First-principles data

amorphous SiO2 with a methylated surface, used as a model of SiOCH, having 2.8 Si-CH3 and 1.4 OH per square nanometer, H2 adsorbed on a full inhibitor layer of octylphosphonic acid (bound by OctPO3H2 + OH* → PC8H18O3* + H2O; 0.7 per nm²), 1.45 nm² surface unit cell, gas-phase pressure of 10 Pa
functional: transition-state theory on r2SCAN+rVV10
remark: this method missed its lab check on layers' densities and losses; one patch of a glass that a learned potential made; the slab may have a lower form
log10 of the equilibrium site occupancy (fraction of sites) by the intact molecule at 250 °C, neglecting reactions: -7.6